Computed values

With DD-RSH-CAM, we obtain for C12H8N2O4 (space group P-1) a calculated electronic band gap of 4.60 eV.